First-principles data

Calculations on C_O-H complex near the a-Al2O3/a-InGaZnO4 interface (in the amorphous InGaZnO4, 2.8 Å away from interface 1) with r2SCAN meta-GGA (remark: one site in one model; includes a wider rearrangement of the stack; an unsure charge correction; the passivant doesn't stay bonded at the defect; its depth differs with its charge; not checked against measurements) yield a passivation reaction energy (negative if exothermic) exchanging atoms with H2 molecules (Fermi level at mid-gap of amorphous InGaZnO4) of -1.27 eV.

With r2SCAN meta-GGA, we obtain for substitutional C on the Si site with added H near the SiO2/4H-SiC{0001} interface (in the 4H-SiC, 1.4 Å away from interface 2 with SiO2, C face (000-1)) (remark: one site in one model; not checked against measurements) a passivation reaction energy (negative if exothermic) exchanging atoms with H2 molecules (Fermi level at mid-gap of 4H-SiC) of 0.52 eV.

With HSE06 hybrid DFT, we obtain for C_O-H complex near the a-SiO2/a-InGaZnO4 interface (in the amorphous InGaZnO4, 1.7 Å away from interface 1) (remark: one site in one model; includes a wider rearrangement of the stack; an unsure charge correction; its depth differs with its charge; the passivant doesn't stay bonded at the defect; a nearby site is lower; a lower state of another sort isn't counted; not checked against measurements) a passivation reaction energy (negative if exothermic) exchanging atoms with H2 molecules (Fermi level at mid-gap of amorphous InGaZnO4) of -1.87 eV.

Calculations on N on Si's site with added H near the interface of Si4O5N2 on Si(001) (7.3 Å into the Si from interface 1) with HISS (remark: one site in one model; the passivant doesn't stay bonded at the defect; not checked against measurements) yield a passivation reaction energy (negative if exothermic) exchanging atoms with H2 molecules (Fermi level at mid-gap of Si) of -0.68 eV.

Calculations on an O vacancy with added 2 H near the interface of amorphous HfO2 on amorphous SiO2 (model 2) (0.3 Å into the amorphous HfO2 from interface 1) with r2SCAN meta-GGA (remark: one site in one model; a lower structure may be missing; includes a wider rearrangement of the stack; its depth differs with its charge; not checked against measurements) yield a passivation reaction energy (negative if exothermic) exchanging atoms with H2 molecules (Fermi level at mid-gap of amorphous HfO2) of -0.05 eV.

Calculations on missing O atom with H added, near the boundary of amorphous La2O3 on amorphous SiO2 (in the amorphous SiO2, 1.6 Å away from interface 1) with r2SCAN meta-GGA (remark: one site in one model; the defect moves or rebonds away from this site; the passivant doesn't stay bonded at the defect; an unsure charge correction; its depth differs with its charge; not checked against measurements) yield a passivation reaction energy (negative if exothermic) exchanging atoms with H2 molecules (Fermi level at mid-gap of amorphous La2O3) of -1.02 eV.

With HSE06 hybrid DFT, we obtain for a near-interface Si vacancy bearing 2 H atoms in the Si3N4/Si(001) stack (distance from interface 1 into the Si: 1.2 Å) (remark: one site in one model; includes a wider rearrangement of the stack; the carrier is trapped on other atoms nearby; not checked against measurements) a passivation reaction energy (negative if exothermic) exchanging atoms with H2 molecules (Fermi level at mid-gap of Si) of -1.96 eV.

Calculations on a •N≡Ga3 dangling bond with an added H, near the interface of HfO2 on GaN(0001) (depth 1.2 Å in the GaN, N-polar (000-1) face against HfO2, interface 2) with HISS (remark: one site in one model; a lower structure may be missing; not checked against measurements) yield a passivation reaction energy (negative if exothermic) exchanging atoms with H2 molecules (Fermi level at mid-gap of GaN) of -1.65 eV.

With r2SCAN meta-GGA, we obtain for an N dangling bond (backed by two Si) with added H near the interface of Si3N4 on the polar faces of GaN (5.4 Å deep in a-Si3N4 on Ga-face GaN (0001), interface 1) (remark: one site in one model; a lower structure may be missing; not checked against measurements) a passivation reaction energy (negative if exothermic) exchanging atoms with H2 molecules (Fermi level at mid-gap of GaN) of -2.30 eV.

With HSE06 hybrid DFT, we obtain for O vacancy with 2 added H atoms near the amorphous ZrO2/amorphous SiO2 interface (in the amorphous ZrO2, 0.3 Å away from interface 1) (remark: one site in one model; a lower structure may be missing; the passivant doesn't stay bonded at the defect; a nearby site is lower; a lower state of another sort isn't counted; an unsure charge correction; not checked against measurements) a passivation reaction energy (negative if exothermic) exchanging atoms with H2 molecules (Fermi level at mid-gap of amorphous ZrO2) of -0.63 eV.

With HISS, we obtain for V_O + H near the interface of o-Hf0.5Zr0.5O2(100) on amorphous SiO2 (at a depth of 1.8 Å in orthorhombic Hf0.5Zr0.5O2, measured from interface 1) (remark: one site in one model; the defect moves or rebonds away from this site; the passivant doesn't stay bonded at the defect; a nearby site is lower; a lower state of another sort isn't counted; includes a wider rearrangement of the stack; its depth differs with its charge; not checked against measurements) a passivation reaction energy (negative if exothermic) exchanging atoms with H2 molecules (Fermi level at mid-gap of orthorhombic Hf0.5Zr0.5O2) of 0.24 eV.

Calculations on an Si vacancy containing added H near the interface of HfSiO4 with the (001) face of Si (3.1 Å deep in Si, interface 1, top HfSiO4/Si(001) interface) with HSE06 hybrid DFT (remark: one site in one model; includes a wider rearrangement of the stack; the defect moves or rebonds away from this site; not checked against measurements) yield a passivation reaction energy (negative if exothermic) exchanging atoms with H2 molecules (Fermi level at mid-gap of Si) of 0.38 eV.

With HSE06 hybrid DFT, we obtain for V_As + H near the Al2O3/In0.5Ga0.5As(001) interface with cation termination (4.9 Å deep in In0.5Ga0.5As, from interface 1 at its cation-terminated top (001) face bordering Al2O3) (remark: one site in one model; includes a wider rearrangement of the stack; not checked against measurements) a passivation reaction energy (negative if exothermic) exchanging atoms with H2 molecules (Fermi level at mid-gap of In0.5Ga0.5As) of -0.08 eV.

Calculations on O on N's site with added H near the interface of Al2SiO5 on GaN(0001) (depth 4.1 Å in the GaN, Ga-polar (0001) face against Al2SiO5, interface 1) with HSE06 hybrid DFT (remark: one site in one model; its depth differs with its charge; not checked against measurements) yield a passivation reaction energy (negative if exothermic) exchanging atoms with H2 molecules (Fermi level at mid-gap of GaN) of 0.63 eV.

Calculations on In on Si's site with added H near the interface of SiO2 on Si0.75Ge0.25(001) strained to Si (distance from interface 1 into the Si0.75Ge0.25: 3.5 Å) with r2SCAN meta-GGA (remark: one site in one model; not checked against measurements) yield a passivation reaction energy (negative if exothermic) exchanging atoms with H2 molecules (Fermi level at mid-gap of Si0.75Ge0.25) of 0.51 eV.

With HISS, we obtain for a V_N–H complex near the Al2O3/GaN(0001) interface (depth 6.2 Å in the GaN, N-polar (000-1) face against Al2O3, interface 2) (remark: one site in one model; the passivant doesn't stay bonded at the defect; not checked against measurements) a passivation reaction energy (negative if exothermic) exchanging atoms with H2 molecules (Fermi level at mid-gap of GaN) of 0.10 eV.

With HSE06 hybrid DFT, we obtain for an O vacancy with added H near the interface of amorphous ZrO2 on amorphous Al2O3 (0.1 Å into the amorphous Al2O3 from interface 1) (remark: one site in one model; the defect moves or rebonds away from this site; a lower structure may be missing; the passivant doesn't stay bonded at the defect; includes a wider rearrangement of the stack; not checked against measurements) a passivation reaction energy (negative if exothermic) exchanging atoms with H2 molecules (Fermi level at mid-gap of amorphous ZrO2) of -0.31 eV.

With HSE06 hybrid DFT, we obtain for a near-interfacial (V_O + H) defect in the a-Al2O3/bixbyite In2O3(001) heterostructure (in the amorphous Al2O3, 0.0 Å away from interface 2) (remark: one site in one model; includes a wider rearrangement of the stack; a lower structure may be missing; the passivant doesn't stay bonded at the defect; not checked against measurements) a passivation reaction energy (negative if exothermic) exchanging atoms with H2 molecules (Fermi level at mid-gap of bixbyite In2O3) of -1.83 eV.

Calculations on a Si dangling bond (backed by two Si and one O) with added H near the interface of SiO2 on Si(001) under 1.5% biaxial tension (distance from interface 2 into the Si: 0.8 Å) with HISS (remark: one site in one model; a lower structure may be missing; the same calculation in HSE06 missed its lab check) yield a passivation reaction energy (negative if exothermic) exchanging atoms with H2 molecules (Fermi level at mid-gap of Si) of -1.17 eV.

Calculations on Mg on Ga's site with added H near the interface of Al2O3 on Al0.25Ga0.75N(0001) (depth 3.5 Å in the Al0.25Ga0.75N, Ga-polar (0001) face against Al2O3, interface 1) with r2SCAN meta-GGA (remark: one site in one model; its depth differs with its charge; not checked against measurements) yield a passivation reaction energy (negative if exothermic) exchanging atoms with H2 molecules (Fermi level at mid-gap of Al0.25Ga0.75N) of -0.11 eV.

Calculations on N on Si's site with added H near the interface of pseudomorphic Si0.75Ge0.25 on Si(001) (distance from interface 1 into the Si: 0.3 Å) with HISS (remark: one site in one model; not checked against measurements) yield a passivation reaction energy (negative if exothermic) exchanging atoms with H2 molecules (Fermi level at mid-gap of Si0.75Ge0.25) of -0.76 eV.

With HSE06+D3(BJ), we obtain for an S vacancy with added H near the interface of amorphous HfO2 on monolayer MoS2 (1.5 Å inside the MoS2 monolayer, measured from interface 1) (remark: one site in one model; the passivant doesn't stay bonded at the defect; its depth differs with its charge; not checked against measurements) a passivation reaction energy (negative if exothermic) exchanging atoms with H2 molecules (Fermi level at mid-gap of monolayer MoS2) of -1.62 eV.

Calculations on the complex of H with a Ge dangling bond (three Ge neighbors) in the vicinity of the Ge(001)/GeO2 interface (distance from interface 2 into the Ge: 1.5 Å) with HSE06 hybrid DFT (remark: one site in one model; a lower structure may be missing; not checked against measurements) yield a passivation reaction energy (negative if exothermic) exchanging atoms with H2 molecules (Fermi level at mid-gap of Ge) of -0.50 eV.

With r2SCAN meta-GGA, we obtain for N_O-H complex near the a-HfO2/a-In2O3 interface (in the amorphous In2O3, 0.6 Å away from interface 1) (remark: one site in one model; includes a wider rearrangement of the stack; a lower state of another sort isn't counted; the passivant doesn't stay bonded at the defect; an unsure charge correction; its depth differs with its charge; not checked against measurements) a passivation reaction energy (negative if exothermic) exchanging atoms with H2 molecules (Fermi level at mid-gap of amorphous In2O3) of -1.81 eV.

Calculations on a Ga dangling bond (backed by three N) with added H near the interface of SiO2 on the polar faces of GaN (0.6 Å into the GaN from interface 1, the Ga face, (0001), of GaN against SiO2) with HISS (remark: one site in one model; a lower structure may be missing; not checked against measurements) yield a passivation reaction energy (negative if exothermic) exchanging atoms with H2 molecules (Fermi level at mid-gap of GaN) of 0.22 eV.